DFT results

DFT (r2SCAN) run on Ag4Sn (101) (space group I4/m), 3.5 Å thick layer finished: vacuum work function = 4.3 eV